Simulation summary

1. clean Al(111), Sn atom (in C6H18N3Sn; bonded to 3 N, and to 2 Al of the surface) of reacted Sn(NMe2)4 (split into C6H18N3Sn (on Al) and C2H6N (on Al)), surface concentration Γ = 0.91 nm⁻²: RPBE ΔSCF on r2SCAN+rVV10 geometries (remark: not checked against measurements; other products may be lower) core-level Sn 3d5/2 binding-energy shift (relative to Sn bonded to 4 N in gaseous Sn(NMe2)4, after adding the adsorbate-free surface's work function) -2.38 eV